Computed values

| crystal | case | functional | remark | result |
|---|---|---|---|---|
| pristine (100) facet of Cu | ordered monolayer of the phosphonic acid C6H7O3P (R-PO(OH)2 → RPO3H* + ½ H2, R = phenyl), molecules packed at 5.26 per nm², 2 to a cell | r2SCAN+rVV10 on rev-vdW-DF2 geometries | not checked against measurements; a proton has passed between the heads, so the equation gives their average form | reaction energy per molecule relative to the uncoated surface and gas-phase molecules (negative = favorable) -2.11 eV |
| pristine (110) facet of W | ordered monolayer of the sulfonic acid C6H6O3S (R-SO3H → RSO3* + ½ H2, R = phenyl), molecules packed at 3.54 per nm², 1 to a cell | r2SCAN+rVV10 on rev-vdW-DF2 geometries | not checked against measurements | reaction energy per molecule relative to the uncoated surface and gas-phase molecules (negative = favorable) -2.87 eV; WF of the uncoated surface 5.02 eV |
| clean monoclinic WO3(001) | ordered monolayer of the alcohol C4H10O (R-OH → RO* + H*, R = butyl, H* on a surface anion), molecules packed at 3.69 per nm², 2 to a cell | BEEF-vdW on rev-vdW-DF2 geometries | not checked against measurements; protons moved, so the layer isn't quite the equation's product | reaction energy per molecule relative to the uncoated surface and gas-phase molecules (negative = favorable) -1.08 eV |
| bare (100)-oriented TiN surface | ordered monolayer of the thiol C4H10S (R-SH → RS* + ½ H2, R = butyl), molecules packed at 3.74 per nm², 1 to a cell | BEEF-vdW on rev-vdW-DF2 geometries | not checked against measurements | reaction energy per molecule relative to the uncoated surface and gas-phase molecules (negative = favorable) -1.03 eV; WF of the uncoated surface 3.15 eV |
| pristine (0001) facet of Co | ordered monolayer of the carboxylic acid C5H10O2 (R-COOH → RCOO* + ½ H2, R = butyl), molecules packed at 3.81 per nm², 1 to a cell | rev-vdW-DF2 | not checked against measurements | reaction energy per molecule relative to the uncoated surface and gas-phase molecules (negative = favorable) -1.30 eV; area-normalized reaction energy with respect to the uncoated substrate and the vapor (negative values favorable) -5.0 eV/nm²; WF of the uncoated surface 5.23 eV |
| pristine (111) facet of Ag | ordered monolayer of the carboxylic acid C5H10O2 (R-COOH → RCOO* + ½ H2, R = butyl), molecules packed at 4.63 per nm², 1 to a cell | optB88-vdW on rev-vdW-DF2 geometries | not checked against measurements | reaction energy per molecule relative to the uncoated surface and gas-phase molecules (negative = favorable) -0.72 eV |
| pristine (110) facet of Ta | ordered monolayer of the thiol C10H5F17S (R-SH → RS* + ½ H2, R = 1H,1H,2H,2H-perfluorodecyl), molecules packed at 2.61 per nm², 1 to a cell | optB88-vdW on rev-vdW-DF2 geometries | not checked against measurements | reaction energy per molecule relative to the uncoated surface and gas-phase molecules (negative = favorable) -3.83 eV |
| pristine (0001) facet of Ru | ordered monolayer of the sulfonic acid C4H10O3S (R-SO3H → RSO3* + ½ H2, R = butyl), molecules packed at 4.54 per nm², 2 to a cell | optB88-vdW on rev-vdW-DF2 geometries | not checked against measurements | reaction energy per molecule relative to the uncoated surface and gas-phase molecules (negative = favorable) -2.27 eV |
| bare Mo(110) | ordered monolayer of the amine C10H6F17N (R-NH2 → RNH2*, R = 1H,1H,2H,2H-perfluorodecyl), 3.58 molecules per nm², 1 per cell | rev-vdW-DF2 | not checked against measurements | reaction energy per molecule relative to the uncoated surface and gas-phase molecules (negative = favorable) -1.74 eV; area-normalized reaction energy with respect to the uncoated substrate and the vapor (negative values favorable) -6.2 eV/nm²; WF of the uncoated surface 4.86 eV |
| Ge(100)-(2×1), with one H on each dimer atom | ordered monolayer of the alkene C12H7F17 (Ge-H* + R-CH=CH2 → Ge-CH2CH2R*, R = 1H,1H,2H,2H-perfluorodecyl), 3.13 molecules per nm², 2 per cell | optB88-vdW on rev-vdW-DF2 geometries | not checked against measurements | reaction energy per molecule relative to the uncoated surface and gas-phase molecules (negative = favorable) -2.49 eV |
| pristine anatase TiO2(101) | ordered monolayer of the thiol C2H6S (R-SH → RS* + H*, R = ethyl, H* on a surface anion), molecules packed at 2.58 per nm², 1 to a cell | BEEF-vdW on rev-vdW-DF2 geometries | not checked against measurements; protons moved, so the layer isn't quite the equation's product | reaction energy per molecule relative to the uncoated surface and gas-phase molecules (negative = favorable) -0.68 eV |
| bare Cu2O(111) | ordered monolayer of the carboxylic acid C13H10O2 (R-COOH → RCOO* + H*, R = biphenyl-4-yl, H* on a surface anion), 3.23 molecules per nm², 1 per cell | rev-vdW-DF2 | not checked against measurements; a non-stoichiometric surface may be more stable; protons moved, so the layer isn't quite the equation's product; includes a rearrangement of the surface | reaction energy per molecule relative to the uncoated surface and gas-phase molecules (negative = favorable) -2.14 eV; area-normalized reaction energy with respect to the uncoated substrate and the vapor (negative values favorable) -6.9 eV/nm² |
| (101) face of α-cristobalite (SiO2) bearing 4.9 single silanol groups per square nanometre | ordered monolayer of the aminosilane C10H17NSi (O-H* + R-SiMe2(NMe2) → O-SiMe2R* + HNMe2, R = phenyl), molecules packed at 2.45 per nm², 2 to a cell | BEEF-vdW on rev-vdW-DF2 geometries | not checked against measurements | reaction energy per molecule relative to the uncoated surface and gas-phase molecules (negative = favorable) -1.00 eV |
| pristine α-Al2O3(0001) | ordered monolayer of the amine C8H19N (R-NH2 → RNH2*, R = octyl), molecules packed at 3.41 per nm², 2 to a cell | BEEF-vdW on rev-vdW-DF2 geometries | not checked against measurements | reaction energy per molecule relative to the uncoated surface and gas-phase molecules (negative = favorable) -1.93 eV |
| bare monoclinic HfO2(001) | ordered monolayer of the alcohol C18H38O (R-OH → RO* + H*, R = octadecyl, H* on a surface anion), 3.79 molecules per nm², 1 per cell | r2SCAN+rVV10 on rev-vdW-DF2 geometries | not checked against measurements | reaction energy per molecule relative to the uncoated surface and gas-phase molecules (negative = favorable) -3.84 eV |
| H-terminated Si(111) (one H per surface Si atom) | ordered monolayer of the alkene C6H12 (Si-H* + R-CH=CH2 → Si-CH2CH2R*, R = butyl), molecules packed at 3.91 per nm², 2 to a cell | BEEF-vdW on rev-vdW-DF2 geometries | not checked against measurements | reaction energy per molecule relative to the uncoated surface and gas-phase molecules (negative = favorable) -1.39 eV |
| (0001) surface of β-Si3N4 with OH and NH coverages of 6.0 and 6.0 nm⁻² | ordered monolayer of the silanetriol C11H26O4Si (O-H* + R-Si(OH)3 → O-Si(OH)2R* + H2O, R = 11-hydroxyundecyl), molecules packed at 4 per nm², 2 to a cell | rev-vdW-DF2 | not checked against measurements; the silanes aren't cross-linked | reaction energy per molecule relative to the uncoated surface and gas-phase molecules (negative = favorable) -1.21 eV; area-normalized reaction energy with respect to the uncoated substrate and the vapor (negative values favorable) -4.9 eV/nm² |
| bare wurtzite ZnO(10-10) | ordered monolayer of the phosphonic acid C7H9O3P (R-PO(OH)2 → RPO3H* + H*, R = benzyl, H* on a surface anion), molecules packed at 2.39 per nm², 2 to a cell | rev-vdW-DF2 | not checked against measurements; protons moved, so the layer isn't quite the equation's product | reaction energy per molecule relative to the uncoated surface and gas-phase molecules (negative = favorable) -3.87 eV; area-normalized reaction energy with respect to the uncoated substrate and the vapor (negative values favorable) -9.2 eV/nm² |
| bare Rh(111) | ordered monolayer of the thiol C18H38S (R-SH → RS* + ½ H2, R = octadecyl), 4.02 molecules per nm², 1 per cell | rev-vdW-DF2 | not checked against measurements | reaction energy per molecule relative to the uncoated surface and gas-phase molecules (negative = favorable) -3.50 eV; area-normalized reaction energy with respect to the uncoated substrate and the vapor (negative values favorable) -14.1 eV/nm²; WF of the uncoated surface 5.49 eV |